r2SCAN run on Ag2ZnAlS4 in I-4 finished: 4d orbital population per Ag atom (occupied states) = 9.7, occupied Ag 4d band center relative to the Fermi level = -3.16 eV, 3d orbital population per Zn atom (occupied states) = 10, occupied Zn 3d band center relative to the Fermi level = -6.35 eV, 3p orbital population per Al atom (occupied states) = 1.6, 3p orbital population per S atom (occupied states) = 4.9
r2SCAN run on Ba2HoRuO6 in Fm-3m finished: 5p orbital population per Ba atom (occupied states) = 5.9, normalized first moment of the occupied Ba 5p projected density of states about the VBM = -11.34 eV, 5d orbital population per Ho atom (occupied states) = 1.4, normalized first moment of the occupied Ho 5d projected density of states about the VBM = -3.26 eV, 4d orbital population per Ru atom (occupied states) = 5.5, normalized first moment of the occupied Ru 4d projected density of states about the VBM = -4.21 eV
r2SCAN run on Ca₃Y₃AgS₈ in R-3m finished: 4d orbital population per Ag atom (occupied states) = 9.9, normalized first moment of the occupied Ag 4d projected density of states about the VBM = -2.94 eV, 4d orbital population per Y atom (occupied states) = 1.8, 3p orbital population per S atom (occupied states) = 5.0, normalized first moment of the occupied S 3p projected density of states about the VBM = -3.24 eV
r2SCAN run on ScAl₂Sn in I4/mmm finished: 5p orbital population per Sn atom (occupied states) = 2.6, occupied Sn 5p band center relative to the Fermi level = -3.52 eV
r2SCAN run on Mg₂In₈Al in P4/mmm finished: 5s orbital population per In atom (occupied states) = 1.3, occupied In 5s band center relative to the Fermi level = -5.01 eV, 5p orbital population per In atom (occupied states) = 2.1, occupied In 5p band center relative to the Fermi level = -3.46 eV, 3p orbital population per Al atom (occupied states) = 2.1, occupied Al 3p band center relative to the Fermi level = -3.85 eV
r2SCAN run on Rh₂TaSi in I4/mmm finished: 4d orbital population per Rh atom (occupied states) = 8.3, occupied Rh 4d band center relative to the Fermi level = -3.46 eV, 5d orbital population per Ta atom (occupied states) = 3.9, occupied Ta 5d band center relative to the Fermi level = -3.69 eV, 3p orbital population per Si atom (occupied states) = 2.9, occupied Si 3p band center relative to the Fermi level = -4.64 eV
r2SCAN run on CaTeO₃ in Pnma finished: 5s orbital population per Te atom (occupied states) = 1.3, normalized first moment of the occupied Te 5s projected density of states about the VBM = -7.97 eV, 5p orbital population per Te atom (occupied states) = 1.9, normalized first moment of the occupied Te 5p projected density of states about the VBM = -4.28 eV, 2p orbital population per O atom (occupied states) = 5.1, normalized first moment of the occupied O 2p projected density of states about the VBM = -2.60 eV
r2SCAN+rVV10 run on PbS in Pnma finished: 6s orbital population per Pb atom (occupied states) = 1.9, normalized first moment of the occupied Pb 6s projected density of states about the VBM = -6.95 eV, 6p orbital population per Pb atom (occupied states) = 1.6, 3p orbital population per S atom (occupied states) = 4.7, normalized first moment of the occupied S 3p projected density of states about the VBM = -2.16 eV
r2SCAN run on TaCoRu in P6₃/mmc finished: 5d orbital population per Ta atom (occupied states) = 3.9, occupied Ta 5d band center relative to the Fermi level = -2.97 eV, 3d orbital population per Co atom (occupied states) = 7.9, occupied Co 3d band center relative to the Fermi level = -1.87 eV, 4d orbital population per Ru atom (occupied states) = 7.3, occupied Ru 4d band center relative to the Fermi level = -2.82 eV
r2SCAN run on BaSrNi₄Si₂ in P-6m2 finished: 5p orbital population per Ba atom (occupied states) = 6.0, occupied Ba 5p band center relative to the Fermi level = -13.92 eV, 3d orbital population per Ni atom (occupied states) = 9.0, occupied Ni 3d band center relative to the Fermi level = -1.95 eV, 3p orbital population per Si atom (occupied states) = 3.5, occupied Si 3p band center relative to the Fermi level = -3.39 eV
r2SCAN+rVV10 run on K8SrPo6 in I-42m finished: 3p orbital population per K atom (occupied states) = 6.0, occupied K 3p band center relative to the Fermi level = -13.89 eV, 6p orbital population per Po atom (occupied states) = 5.1, occupied Po 6p band center relative to the Fermi level = -0.75 eV
r2SCAN run on SmNbO₄ in C2/c finished: 5d orbital population per Sm atom (occupied states) = 1.1, normalized first moment of the occupied Sm 5d projected density of states about the VBM = -2.78 eV, 4d orbital population per Nb atom (occupied states) = 2.6, normalized first moment of the occupied Nb 4d projected density of states about the VBM = -3.31 eV, 2p orbital population per O atom (occupied states) = 4.8, normalized first moment of the occupied O 2p projected density of states about the VBM = -2.02 eV
r2SCAN+rVV10 run on C₆H₅O₃N in P2₁ finished: 2p orbital population per C atom (occupied states) = 2.6, normalized first moment of the occupied C 2p projected density of states about the VBM = -5.44 eV, 1s orbital population per H atom (occupied states) = 0.6, normalized first moment of the occupied H 1s projected density of states about the VBM = -6.59 eV, 2p orbital population per O atom (occupied states) = 4.7, normalized first moment of the occupied O 2p projected density of states about the VBM = -3.18 eV
r2SCAN+rVV10 run on TlPdTe in C2/m finished: 6s orbital population per Tl atom (occupied states) = 1.7, occupied Tl 6s band center relative to the Fermi level = -5.78 eV, 6p orbital population per Tl atom (occupied states) = 1.3, 4d orbital population per Pd atom (occupied states) = 9.3, occupied Pd 4d band center relative to the Fermi level = -3.10 eV, 5s orbital population per Te atom (occupied states) = 1.8
r2SCAN run on MoRu3P2 in Pmc21 finished: 4d orbital population per Mo atom (occupied states) = 5.3, occupied Mo 4d band center relative to the Fermi level = -2.86 eV, 4d orbital population per Ru atom (occupied states) = 7.2, occupied Ru 4d band center relative to the Fermi level = -3.13 eV, 3p orbital population per P atom (occupied states) = 3.3, occupied P 3p band center relative to the Fermi level = -5.72 eV
r2SCAN run on ScPd₁₅Cu₄ in P4/mmm finished: 3d orbital population per Sc atom (occupied states) = 1.7, occupied Sc 3d band center relative to the Fermi level = -2.75 eV, 4d orbital population per Pd atom (occupied states) = 9.3, occupied Pd 4d band center relative to the Fermi level = -2.69 eV, 3d orbital population per Cu atom (occupied states) = 9.8, occupied Cu 3d band center relative to the Fermi level = -2.07 eV
r2SCAN+U run on NaCaUBr₆ in P-31c finished: 6d orbital population per U atom (occupied states) = 1.7, 5f orbital population per U atom (occupied states) = 3.2, normalized first moment of the occupied U 5f projected density of states about the VBM = -0.08 eV, 4p orbital population per Br atom (occupied states) = 5.5, normalized first moment of the occupied Br 4p projected density of states about the VBM = -3.33 eV
r2SCAN+rVV10 run on Cu3MoCl9 in Cc finished: 3d orbital population per Cu atom (occupied states) = 9.5, occupied Cu 3d band center relative to the Fermi level = -1.78 eV, 4d orbital population per Mo atom (occupied states) = 4.6, 3p orbital population per Cl atom (occupied states) = 5.4, occupied Cl 3p band center relative to the Fermi level = -3.40 eV
r2SCAN run on BaBiO3 in Pm-3m finished: 5p orbital population per Ba atom (occupied states) = 5.9, occupied Ba 5p band center relative to the Fermi level = -12.98 eV, 6s orbital population per Bi atom (occupied states) = 1.3, occupied Bi 6s band center relative to the Fermi level = -9.01 eV, 6p orbital population per Bi atom (occupied states) = 1.2, occupied Bi 6p band center relative to the Fermi level = -5.34 eV
r2SCAN run on Mg8Rh2Pt in C2/m finished: 4d orbital population per Rh atom (occupied states) = 9.0, occupied Rh 4d band center relative to the Fermi level = -2.11 eV, 5d orbital population per Pt atom (occupied states) = 9.5, occupied Pt 5d band center relative to the Fermi level = -3.26 eV
r2SCAN+rVV10 run on CsCuZnS₂ in Cmme finished: 5p orbital population per Cs atom (occupied states) = 6.0, normalized first moment of the occupied Cs 5p projected density of states about the VBM = -8.63 eV, 3d orbital population per Cu atom (occupied states) = 9.7, normalized first moment of the occupied Cu 3d projected density of states about the VBM = -1.54 eV, 3d orbital population per Zn atom (occupied states) = 10, normalized first moment of the occupied Zn 3d projected density of states about the VBM = -6.62 eV
r2SCAN run on Au₆InAl in C2/m finished: 5d orbital population per Au atom (occupied states) = 9.7, occupied Au 5d band center relative to the Fermi level = -4.71 eV, 5s orbital population per In atom (occupied states) = 1.3, occupied In 5s band center relative to the Fermi level = -5.92 eV, 5p orbital population per In atom (occupied states) = 2.3, occupied In 5p band center relative to the Fermi level = -4.32 eV
r2SCAN run on Sc4PTeSe2 in P2/m finished: 5p orbital population per Te atom (occupied states) = 4.6, occupied Te 5p band center relative to the Fermi level = -4.38 eV, 4p orbital population per Se atom (occupied states) = 4.8, occupied Se 4p band center relative to the Fermi level = -4.81 eV
r2SCAN run on Mn2FeZn in P4mm finished: 3d orbital population per Mn atom (occupied states) = 5.7, occupied Mn 3d band center relative to the Fermi level = -2.96 eV, 3d orbital population per Fe atom (occupied states) = 6.8, occupied Fe 3d band center relative to the Fermi level = -2.73 eV, 3d orbital population per Zn atom (occupied states) = 9.9, occupied Zn 3d band center relative to the Fermi level = -7.57 eV